First-principles data

formula; space group; system; theory; remark; relaxation volume ΔV_rel of the 0 charge state [Å3]; min. slope of formation energy vs. (001) biaxial tensile strain across orientational variants of the defect, charge 0 [meV/%]; maximum dE_f/dε over defect orientations for biaxial tensile strain in the (001) plane, charge state 0 [meV/%]; dE_f/dε for uniaxial stress ∥ [110] (ε > 0 in tension, q = 0, min. over orientations) [meV/%]; dE_f/dε for uniaxial stress ∥ [110] (ε > 0 in tension, q = 0, max. over orientations) [meV/%]
zinc-blende SiGe; F-43m; Au on Si's site, an ordered alloy, in its lowest form at each charge; HSE06 hybrid DFT; "the spin is unsure; not checked against measurements"; 5.2; -149; 21; -115; 10